TiCl4 + AlH3 → TiHCl3 + AlH2Cl (gas-phase ligand exchange) | ωB97M-V//ωB97X-D3(BJ) (remark: not checked against measurements) | heat of reaction ΔH at 298 K: -2.8 kJ/mol | reaction Gibbs energy ΔrG at 100 °C and 1 bar: -14.3 kJ/mol | reaction Gibbs energy ΔrG at 200 °C and 1 bar: -17.4 kJ/mol | reaction Gibbs energy ΔrG at 300 °C and 1 bar: -20.5 kJ/mol | reaction Gibbs energy ΔrG at 400 °C and 1 bar: -23.7 kJ/mol
gas-phase reaction Zn(OiPr)2 → Zn(OH)(OiPr) + propene | ωB97M-V//PBE0-D3(BJ) (remark: not checked against measurements) | heat of reaction at 298 K (ΔH, negative if exothermic): 57.0 kJ/mol | G(products) − G(reactants) at 298 K and 1 bar: 0.0 kJ/mol | G(products) − G(reactants) at 500 K and 1 bar: -41 kJ/mol | G(products) − G(reactants) at 700 K and 1 bar: -82 kJ/mol
gas-phase reaction Al(N(CH3)2)2(MeCp) → Al(N(CH3)2)(MeCp) + N(CH3)2 | PBE0-D3(BJ) (remark: not checked against measurements) | ΔH_rxn at 298 K: 332.1 kJ/mol | entropy of reaction at 298 K and 1 bar: 201 J/(mol K)
gas-phase reaction HF + Si(NH2)3 → H + SiF(NH2)3, second reactant: a molecular model of a K centre, which is a threefold Si with an unpaired electron; surface modeled: silicon nitride | CCSD(T)//ωB97X-D3(BJ) (remark: not checked against measurements) | heat of reaction ΔH at 298 K: -124.6 kJ/mol
gas-phase reaction Al(CH3CH(CH2)CH3)Br2 → Al(CH3CHCH2)Br2 + CH3 | ωB97M-V//PBE0-D3(BJ) in PySCF (remark: not checked against measurements) | ΔH_rxn at 298 K: 331.2 kJ/mol
the gas-phase ligand exchange MoH2Cp2 + Al(C2H5)3 → MoH(C2H5)Cp2 + AlH(C2H5)2 | PW6B95-D3(BJ)//ωB97X-D3(BJ) (remark: not checked against measurements) | heat of reaction ΔH at 298 K: 63.4 kJ/mol
gas-phase reaction Al(N(CH3)2)2(EtCp) → Al(cyclo[C(CH2CH2)CHCHCHCH])(N(CH3)2) + HN(CH3)2 | ωB97M(2)//PBE0-D3(BJ) (remark: not checked against measurements) | ΔH_rxn at 298 K: 137.5 kJ/mol
the gas-phase reaction Al(MeCp) → Al + MeCp | CCSD(T)//PBE0-D3(BJ) (remark: not checked against measurements) | ΔH_rxn at 298 K: 379.5 kJ/mol
gas-phase reaction AlH(N(CH3)2)2 → AlH(N(CH3)2)(CH3N) + CH3 | PBE0-D3(BJ) (remark: not checked against measurements) | ΔH_rxn at 298 K: 351.8 kJ/mol | entropy of reaction at 298 K and 1 bar: 190 J/(mol K)
homogeneous gas reaction PtCl2(CO)2 + SiF2 → Pt(SiClF2)Cl(CO)2 (bond insertion) | PW6B95-D3(BJ)//ωB97X-D3(BJ) (remark: the same calculation in ωB97M-V missed its lab check on transition metals' reaction enthalpies) | heat of reaction ΔH at 298 K: -260.6 kJ/mol
gas-phase reaction Hf(CH3)2Cp2 + cyclo[CH2SiH2CH2SiH2] → Hf(CH2SiH2CH2SiH2CH3)(CH3)Cp2, second reactant: a molecular model of a carbosilane ring of two Si; surface modeled: a low-k organosilicate | r2SCAN-D4//ωB97X-D3(BJ) (remark: not checked against measurements) | heat of reaction ΔH at 298 K: -105.1 kJ/mol
gas-phase reaction TaH5 + H2S → TaH4(SH) + H2 | PBE0-D3(BJ) (remark: not checked against measurements) | heat of reaction at 298 K (ΔH, negative if exothermic): -140.2 kJ/mol | entropy of reaction at 298 K and 1 bar: -28 J/(mol K)